Simulation summary

Task: estimate the r2SCAN+rVV10//rev-vdW-DF2 result for RuCl2(CO)3(ads) → RuCl2(CO)2(ads) + CO(ads) on Al-covered Ru(0001), initial Al coverage 13.8 atoms nm⁻² (supercell area of 1.02 nm²) (remark: the same calculation in rev-vdW-DF2 missed its lab check on clean surfaces' barriers; an adsorbed state may be short-lived; it may split as it lands; the surface itself rearranges; only an estimate, as no saddle converged).
Answer: activation barrier from the adsorbed reactant 1.30 eV

Q: What does optB88-vdW//rev-vdW-DF2 give for dissociation of adsorbed SiH3Cl into SiH3* and Cl* on the Ni/Si-terminated (111) surface of NiSi at a Cl precoverage of 6.9 nm⁻² (supercell area of 1.16 nm²) (remark: the same calculation in rev-vdW-DF2 missed its lab check on clean surfaces' barriers; the surface itself rearranges; the layer rearranges into a higher form than its reference, and a lower one may exist; DFT didn't follow the whole path)?
A: The activation barrier from the adsorbed reactant is 1.78 eV and the energy of the transition state relative to the gas-phase reactant is 1.36 eV.

Q: What does rev-vdW-DF2 give for the reaction CH3OH* → CH3O* + H* on Rh(111) precovered with 1.9 (MeCp) per nm² (1.57 nm² cell) (remark: this method missed its lab check on clean surfaces' barriers)?
A: The activation barrier from the adsorbed reactant is 0.60 eV and the reverse activation barrier from the separately adsorbed products is 0.76 eV.

Task: estimate the optB88-vdW//rev-vdW-DF2 result for the reaction Mo((CH3)3CN)2(N(CH3)2)2* → Mo((CH3)3CN)2(N(CH3)2)* + N(CH3)2* on Mo(321) precovered with 5.4 CO per nm² (1.67 nm² cell) (remark: the same calculation in rev-vdW-DF2 missed its lab check on clean surfaces' barriers; the barrier may be far too high, as the path may not begin at the reactant's lowest pose).
Answer: activation barrier from the adsorbed reactant 0.67 eV, energy of the transition state relative to the gas-phase reactant -2.85 eV and energy of the transition state less that on the clean surface, both relative to the gas 1.53 eV